Compound	Case	Method	Remark	Vacancy-hop activation energy relative to Ru self-diffusion (migration barrier difference minus binding energy) [eV]
amorphous Ru₈₀P₂₀ with one Ru atom replaced by Ge	arithmetic mean over sites	r²SCAN	this method missed its lab check; a learned potential made the glass; sites were chosen for an easy hop of the host's atom	-0.49
amorphous Ru₅₀Zr₅₀ with one Ru atom replaced by Ga	arithmetic mean over sites	r²SCAN	this method missed its lab check; a learned potential made the glass; some hops differ from the host atom's; sites were chosen for an easy hop of the host's atom	0.29
amorphous Ru₈₀P₂₀ with one Ru atom replaced by Y	arithmetic mean over sites	RPBE on r2SCAN geometries	the same calculation in r2SCAN missed its lab check; a learned potential made the glass; only 1 site gave a value; sites were chosen for an easy hop of the host's atom	-0.48
amorphous Ru₇₀Ta₃₀ with one Ru atom replaced by Re	arithmetic mean over sites	r²SCAN	this method missed its lab check; a learned potential made the glass; sites were chosen for an easy hop of the host's atom	0.05
Nb on Ru's site in amorphous Ru50Ti50	mean over sites	r²SCAN	this method missed its lab check; a learned potential made the glass; only 2 sites gave a value; sites were chosen for an easy hop of the host's atom	0.04
amorphous Ru₅₀Ta₅₀ with one Ru atom replaced by Mo	arithmetic mean over sites	r²SCAN	this method missed its lab check; a learned potential made the glass; only 1 site gave a value; sites were chosen for an easy hop of the host's atom	-0.24
Ge on Ru's site in amorphous Ru50Zr50	mean over sites	r²SCAN	this method missed its lab check; a learned potential made the glass; sites were chosen for an easy hop of the host's atom	0.13
amorphous Ru₅₀Zr₅₀ with one Ru atom replaced by Re	arithmetic mean over sites	r²SCAN	this method missed its lab check; a learned potential made the glass; sites were chosen for an easy hop of the host's atom	0.26